Computed values

| crystal | space group | case | functional | lowest zone-center optical phonon frequency (negative if imaginary) [1/cm] |
|---|---|---|---|---|
| SnO<sub>2</sub> | - | atomically thin sheet | PBEsol | 401.3 |
| Al4TeSeS2 | #160 | - | SevenNet-0+D3(BJ) (machine-learned potential) | 23.69 |
| HgZnSTe | Pmm2 | +3% shear strain between [100] and [001] | PET-OMat-S+D3(BJ) (machine-learned potential) | 25.67 |
| VTi<sub>3</sub>HfN<sub>5</sub> | R3m | - | SevenNet-l3i5 (machine-learned potential) | 95.65 |